Computed values

r²SCAN predicts that TaMo2W3 [P4/mmm] has a formation enthalpy of -0.06 eV per atom.